DFT results

- Ge₅SiSn₂ [P3m1], uniaxially strained by +1.5% along [0001]: AM05 total energy per atom referenced to zero strain 2.173 meV per atom, uniaxial stress (tension positive) 1.806 GPa
- As₈MgSi₄Zn₃ [P1]: DFT-PBEsol V/N 22 A^3/atom
- Nb2O5 [C2/m]: DFT (r2SCAN) (remark: doubtful: two programs disagree under PBEsol) c-axis lattice parameter 5.483 angstrom
- CuSnSrZn₂ [Imm2]: DFT (r2SCAN) D(E) averaged from about 0.2 eV below to about 0.2 eV above EF 0.432 states/eV per atom, polarization-averaged intraband plasma energy 5.647 eV, direction-averaged ρλ 12.29 10⁻¹⁶ Ω m²
- Cd2Y [Fd-3m], on the lattice of Mg2Y: DFT (r2SCAN) average nearest-neighbour interatomic distance 3.197 angstrom, avg. NN distance at the Cd site (6 neighbors) 3.023 angstrom
- Nb₂Si₂TiZr [I4mm]: r²SCAN+SOC V/N 17 A^3/atom
- Mg4Au2In [R-3m]: DFT (LDA) (remark: doubtful: it includes the strain energy of another functional's geometry) formation enthalpy -0.4 eV/atom
- TiIr [Cmmm]: optB86b-vdW formation enthalpy -0.9 eV/atom
- NiPt [P4/mmm], on the lattice of RuPt: DFT (LDA) frequency of the lowest Γ-point optical mode (negative values denote imaginary frequencies) 130.1 1/cm
- Ga4CO4 [I-4]: DFT-PBEsol elastic stiffness coefficient c33 151.0 GPa, elastic stiffness coefficient c44 81.29 GPa, Poisson's ratio (Hill) 0.293, longitudinal acoustic velocity (polycrystalline average) 5.860 km/s, transverse wave speed cT in a polycrystalline solid 3.172 km/s, Debye temperature from elastic constants 448.6 K
- VRuRhZn [F-43m]: DFT-PBEsol B0 248 GPa
- MoNi₂Ru₂ [I4mm], shear strain of +1.5% between the [001] and [110] directions: DFT-PBEsol (remark: without LO-TO splitting) highest optical phonon frequency at Γ 255 1/cm